Computed values

When vacancy-assisted La migration in orthorhombic zirconium disilicide (Cmcm, orthorhombic) (on Si's site, paired with a Si vacancy, axes c < a < b, rich limits from the pure elements or spontaneous vacancy formation, competing phases ignored) is calculated with optB86b-vdW on r2SCAN geometries (remark: the same calculation in r2SCAN missed its lab check; diffusion in real samples may be far faster), the Zr-rich activation energy for diffusion via equilibrium vacancies is -0.37 eV and the Si-rich activation energy for diffusion via equilibrium vacancies is 0.64 eV.
We ran PBEsol on r2SCAN geometries on Cr migration by the vacancy mechanism in V2AlC (P63/mmc) (on Al's site, paired with a vacancy of Al) (remark: the same calculation in r2SCAN missed its lab check; diffusion in real samples may be far faster) and found that its activation energy of diffusion with equilibrium vacancies, referenced to bulk Al is 4.04 eV.
We ran optB86b-vdW on r2SCAN geometries on vacancy-assisted Cr migration in cubic hafnium(IV) carbide (Fm-3m, cubic) (at a Hf lattice site with a paired Hf vacancy, rich limits bounded by the pure elements or by spontaneously forming vacancies, no competing compounds included) (remark: the same calculation in r2SCAN missed its lab check; a lower path may be missing; diffusion in real samples may be far faster) and found that its Hf-rich activation energy for diffusion via equilibrium vacancies is 12.12 eV and its C-rich activation energy for diffusion via equilibrium vacancies is 10.70 eV.
When Zn migration by the vacancy mechanism in NbN (P-6m2) (on Nb's site, paired with a vacancy of Nb, rich limits set by the pure elements or spontaneous vacancies, ignoring other compounds) is calculated with optB86b-vdW on r2SCAN geometries (remark: the same calculation in r2SCAN missed its lab check; diffusion in real samples may be far faster), the Nb-rich activation energy for diffusion via equilibrium vacancies is 5.65 eV and the N-rich activation energy for diffusion via equilibrium vacancies is 2.98 eV.